Computed values

NiCp(NO) adsorbed on Ni/Si-terminated NiSi(111) precovered with 2.6 Si per nm² (1.16 nm² cell) was studied in rev-vdW-DF2 (remark: this method missed its lab check on clean surfaces; an adsorbed state may be short-lived), where its adsorption energy E_ads (negative = bound) equals -1.89 eV and its adsorption energy penalty vs. the clean surface (positive = weaker binding) equals 0.88 eV.
Within ωB97M-V//r2SCAN+rVV10, ZrCp(NMe2)3 adsorbed on aminated monoclinic HfO2(001), with 3.8 bridging NH2 and 3.8 bridging OH per nm² (coverage 0.95 per nm², intact) (remark: not checked against measurements; the surface is metastable, as it has a lower form) is found to have an adsorption energy (negative if bound) of -1.20 eV.
Within RPBE//rev-vdW-DF2, AlCl3 on Al-terminated NiAl(100) (remark: the same calculation in rev-vdW-DF2 missed its lab check) is found to have an adsorption energy E_ads (negative = bound) of -1.88 eV and a formation energy relative to Al(s), HCl(g) and H2(g) of -4.77 eV.
Within r2SCAN+rVV10//rev-vdW-DF2, Si2Cl6 adsorbed on Si-terminated IrSi(011) (b < a < c) precovered with 5.1 F nm⁻² (1.57 nm² cell) (remark: the same calculation in rev-vdW-DF2 missed its lab check on clean surfaces) is found to have an adsorption energy E_ads (negative = bound) of -0.68 eV and an adsorption energy penalty vs. the clean surface (positive = weaker binding) of -0.02 eV.
Within HSE06-D3//r2SCAN+rVV10, SiHMe3 adsorbed on a free monolayer of WS2 (coverage 0.72 per nm², intact) (remark: not checked against measurements) is found to have an adsorption energy (negative if bound) of -0.54 eV.
Within optB88-vdW//rev-vdW-DF2, N2H4 adsorbed on Ru(10-15) with an O precoverage of 8.9 nm⁻² (1.35 nm² cell) (remark: the same calculation in rev-vdW-DF2 missed its lab check on clean surfaces; the layer rearranges into a higher form than its reference, and a lower one may exist; the search may have missed a lower arrangement of the layer) is found to have an adsorption energy E_ads (negative = bound) of -2.23 eV and an adsorption energy penalty vs. the clean surface (positive = weaker binding) of -0.23 eV.
H2 on CH2CHCH2-precovered Rh(211) (2.8 CH2CHCH2/nm²) (1.07 nm² cell) was studied in rev-vdW-DF2 (remark: this method missed its lab check on clean surfaces; an adsorbed state may be short-lived; it may split as it lands), where its adsorption energy E_ads (negative = bound) equals -0.33 eV and its adsorption energy penalty vs. the clean surface (positive = weaker binding) equals 0.26 eV.
Within optB88-vdW//rev-vdW-DF2, MoO2I2 adsorbed on Mo(321) with an O precoverage of 10.8 nm⁻² (1.11 nm² cell) (remark: the same calculation in rev-vdW-DF2 missed its lab check on clean surfaces; the layer rearranges into a higher form than its reference, and a lower one may exist; it may split as it lands) is found to have an adsorption energy E_ads (negative = bound) of -3.48 eV and an adsorption energy penalty vs. the clean surface (positive = weaker binding) of 3.41 eV.
IrF6 adsorbed on Ir(211) with an B precoverage of 3.7 nm⁻² (1.09 nm² cell) was studied in rev-vdW-DF2 (remark: this method missed its lab check on clean surfaces), where its adsorption energy E_ads (negative = bound) equals -4.23 eV.
Zr(NMe2)4 adsorbed on bare bixbyite In2O3(111) (coverage 0.56 per nm², intact) was studied in ωB97M-V//r2SCAN+rVV10 (remark: not checked against measurements), where its adsorption energy (negative if bound) equals -3.58 eV.
the SiH2I2 adsorbate on the Si termination of TaSi2(10-12) with an existing CH3O adlayer (7.9 CH3O nm⁻²) (1.53 nm² cell) was studied in r2SCAN+rVV10//rev-vdW-DF2 (remark: the same calculation in rev-vdW-DF2 missed its lab check on clean surfaces; the surface itself rearranges; the layer rearranges into a lower form than its reference; an adsorbed state may be short-lived; it may split as it lands; the layer has a lower arrangement that the search missed; the search may have missed a lower arrangement of the layer; may include a further rebuilding of the surface), where its adsorption energy E_ads (negative = bound) equals -0.41 eV.
Si3H8 adsorbed on Si-terminated Mo3Si(110) precovered with 14.8 F per nm² (1.35 nm² cell) was studied in rev-vdW-DF2 (remark: this method missed its lab check on clean surfaces; the surface itself rearranges; the layer rearranges into a lower form than its reference; it may split as it lands; may include a further rebuilding of the surface), where its adsorption energy E_ads (negative = bound) equals -0.39 eV.